DFT results

Q: What does DFT-r2SCAN give for Sc2CrInC (P4/mmm)?
A: The mean spins with what they induce (Cr) is 2.73 μB.

Q: What does r2SCAN+rVV10 give for C2H7CuNO6P2 (No. 14)?
A: The mean spins with what they induce (Cu) is 1 μB.

Q: What does DFT-r2SCAN give for RuCoLa2 (No. 11)?
A: The mean spins with what they induce (Co) is 1.38 μB.

Task: estimate the DFT-r2SCAN result for NiAs-type CoS (P63/mmc).
Answer: mean spins with what they induce (Co) 1.29 μB

Task: estimate the r2SCAN+U result for TaWO5 (C2/c).
Answer: mean spins with what they induce (W) 1 μB

Task: estimate the r2SCAN+U result for VMgRb2F6 (No. 225).
Answer: mean spins with what they induce (V) 3 μB

Task: estimate the DFT-r2SCAN result for IrNiLaO6 (No. 149).
Answer: mean spins with what they induce (Ni) 0.89 μB and mean spins with what they induce (Ir) 2.67 μB

Task: estimate the DFT-r2SCAN result for BiTiZr (No. 129).
Answer: mean spins with what they induce (Ti) 0.36 μB